Calculated properties

compound & symmetry & system & theory & remark & result & experimental value \\
\hline
Au$_6$Si & P4/mmm & neutral missing Au atom (v$_{Au}$) (site 2 of 3), cell size N$_{atoms}$ = 28 & DFT-r2SCAN & - & density of states N(E) averaged over approximately E$_F$ ± 0.4 eV 0.311 states/eV per atom & - \\
Y$_8$ZnTe$_4$Se$_3$ & R-3m & neutral antisite Zn on the Y sublattice (Zn$_{Y}$) (next to 2 Se, 3 Te and 1 Zn), vs. pure elements, 32 atoms/cell & DFT-PBEsol & - & formation energy E$_f$ 2.30 eV & - \\
Pb$_2$Cd$_2$SnSe$_5$ & R-3m & - & DFT-r2SCAN & - & average electron effective mass 0.19 m₀ & - \\
Pd$_4$Cu & I4/mmm & (110) surface, t$_{film}$ = 3.9 Å & DFT-r2SCAN & doubtful & density of states N(E) averaged over approximately E$_F$ ± 0.2 eV 1.707 states/eV per atom & - \\
Hf$_4$IrAu & P4/mmm & - & DFT-PBEsol & - & density of states N(E) averaged over approximately E$_F$ ± 0.2 eV 0.521 states/eV per atom; G$_H$ 62.58 GPa; E$_{Hill}$ 166.0 GPa; stiffness matrix element C11 224.6 GPa; stiffness matrix element C12 132.6 GPa; stiffness matrix element C13 132.3 GPa & - \\
MgCdTe$_2$ & Pmm2 & Bi dopant on a Te site (Bi$_{Te}$) (site 6 of 6), Bi doping level: 16.7% & DFT-r2SCAN & doubtful & net μ$_{spin}$ per cell 0.333 Bohr magnetons; largest atomic spin magnetic moment 0.131 Bohr magnetons & - \\
MnGa$_2$O$_4$ & C2/m & - & DFT (LDA) & not the ground state & largest atomic spin magnetic moment 4.761 Bohr magnetons & MnGa2O4 (cubic, Fd-3m): ordered moment = 3.6 μB (for Mn, 4.2 K) \\
rock-salt GaN & - & Cr dopant on a Ga site (Cr$_{Ga}$), sublattice concentration 1/27 & r²SCAN+rVV10 & - & net μ$_{spin}$ per cell 3 Bohr magnetons; largest atomic spin magnetic moment 2.642 Bohr magnetons & - \\
TiNbMnRu & F-43m & (110) surface, t$_{film}$ = 4.3 Å & PBEsol+SOC & - & calculated energy gap 0.00 eV & - \\
ZrSe$_2$Cl$_2$ & C2/m & 2D sheet, 1 monolayer & HSE06+D3 & - & calculated lowest direct band-gap energy E$_{dir}$ 2.441 eV & - \\
NbSi$_3$C$_4$ & Pm & neutral F interstitial defect (F$_{i}$), cell size N$_{atoms}$ = 32 & optB88-vdW & - & density of states N(E) averaged over approximately E$_F$ ± 0.4 eV 0.187 states/eV per atom & - \\
TaW$_2$Mo & Immm & (010) surface, t$_{film}$ = 4.5 Å & DFT-r2SCAN & - & nearest-neighbor distance averaged over all atoms 2.621 angstrom; slab thickness between the outermost nuclei 2.327 angstrom; minimum distance between any two atoms 2.559 angstrom & - \\
NbSnTeS2Se & Cm & - & DFT (LDA) & - & density of states N(E) averaged over approximately E$_F$ ± 0.4 eV 0.418 states/eV per atom & - \\
AuSbTe & C2/c & (110) surface, t$_{film}$ = 8.4 Å & DFT-HSE06 & - & VBM depth below vacuum 5.12 eV & - \\
Mn$_3$Fe & P6$_3$/mmc & (0001) surface, t$_{film}$ = 11.7 Å & DFT (LDA) & doubtful: it includes the strain energy of another functional's geometry & specific surface energy 3.52 J m-2 & - \\
Nb3WC4 & Fmm2 & - & DFT-HSE06 & doubtful: it includes the strain energy of another functional's geometry & alloy formation enthalpy from the P-6m2 parent compounds WC and NbC 12.53 meV per atom & - \\